Task: estimate the HSE06 hybrid DFT result for a vacant Si site near the interface of SiO₂ on 4H-SiC(11̄00) (interface 1, 1.9 Å deep in SiC (4H polytype), site with C coordination number 4) (remark: one site in one model; the defect moves or rebonds away from this site; its rebonding leaves an atom further out short of a bond; this method missed its lab check).
Answer: Fermi contact term of the C1̄3 hyperfine interaction on the highest-spin-density atom, charge state +1 114.6 MHz